RPBE//rev-vdW-DF2 gives the reaction HCHO* → CH2* + O* on Ru(0001) precovered with 5.9 Cl per nm² (1.02 nm² cell) an activation barrier from the adsorbed reactant of 1.06 eV, a reverse activation barrier from the separately adsorbed products of 1.88 eV and an energy of the transition state less that on the clean surface, both relative to the gas of 0.83 eV.
r2SCAN+rVV10//rev-vdW-DF2 gives N2H4(ads) → NH2NH(ads) + H(ads) on Ir(111) at a Cl precoverage of 7.8 nm⁻² (supercell area of 1.03 nm²) (remark: the same calculation in rev-vdW-DF2 missed its lab check on clean surfaces' barriers; the layer rearranges into a higher form than its reference, and a lower one may exist; the barrier may be too high, as the path starts above the reactants' lowest state; the search may have missed a lower arrangement of the layer) an activation barrier from the adsorbed reactant of 1.86 eV.
RPBE//rev-vdW-DF2 predicts that the reaction Ni(dmap)2* → Ni(dmap)* + dmap* on Ni/Si-terminated NiSi(111) precovered with 1.3 dmap per nm² (1.54 nm² cell, dmap: 1-dimethylamino-2-propoxide) (remark: an earlier saddle may be higher) has an activation barrier from the adsorbed reactant of 0.52 eV, an energy of the transition state relative to the gas-phase reactant of -1.65 eV and an energy of the transition state less that on the clean surface, both relative to the gas of 0.91 eV.
optB88-vdW//rev-vdW-DF2 gives the reaction MoHCp(CO)3* → MoCp(CO)3* + H* on Mo(110) precovered with 11.4 O per nm² (supercell area of 1.75 nm²) (remark: the same calculation in rev-vdW-DF2 missed its lab check on clean surfaces' barriers; a bond is so stretched that an adsorbate may be little more than its pieces; it may split as it lands; the layer has a lower arrangement that the search missed) an activation barrier from the adsorbed reactant of 0.66 eV.
optB88-vdW//rev-vdW-DF2 gives the reaction Co(CO)3(NO)* → Co(CO)3* + NO* on Si-terminated CoSi2(111) precovered with 5.4 CH3 per nm² (1.12 nm² cell) (remark: the same calculation in rev-vdW-DF2 missed its lab check on clean surfaces' barriers; the surface itself rearranges) an activation barrier from the adsorbed reactant of 0.41 eV.
optB88-vdW//rev-vdW-DF2 gives the dissociation of adsorbed CH3CH2OH into adsorbed CH3CHOH and H on Rh(111) at an EtCp precoverage of 1.9 nm⁻² (supercell area of 1.57 nm²) (remark: the same calculation in rev-vdW-DF2 missed its lab check on clean surfaces' barriers) an activation barrier from the adsorbed reactant of 0.76 eV and a reverse activation barrier from the separately adsorbed products of 0.74 eV.